We ran HSE06 hybrid DFT on Al₂TeO₆ (No. 162) and found that its theoretical smallest direct gap is 3.60 eV.
When ordered CdSb₀.₅As₁.₅ (No. 5) is calculated with r2SCAN+rVV10 with the gap of HSE06, with independent particles, the imaginary part of the film's refractive index at 365 nm is 3.06 and the optical constant n of the film at a wavelength of 365 nm is 3.59.
We ran r2SCANh on AuNa (No. 225) and found that its theoretical smallest direct gap is 2.28 eV, its theoretical SOC-corrected band gap is 1.52 eV, its density is 7.00 g cm⁻³ and its energy relative to the most stable decomposition products is 206 meV per atom.
We ran r2SCAN+U on VO (No. 59) and found that its density is 5.55 g cm⁻³. Measurements on VO (rock-salt, Fm-3m) find a density of 5.758 g/cm³ (287 K).
When Ni₅Si₃ (No. 15) is calculated with r2SCAN, from the Fermi surface, the ⟨ħω_p⟩ is 3.56 eV.
We ran r2SCAN meta-GGA on TeI₂ (No. 58) and found that its formation enthalpy is -0.05 eV per atom.
We ran r2SCAN meta-GGA on the (001) facet of ZnSi₅As₂ (No. 115) and found that its γ_surf is 0.71 J/m2.
When TlYTe2 (R-3m) is calculated with HSE06 hybrid DFT, the theoretical smallest direct gap is 1.91 eV.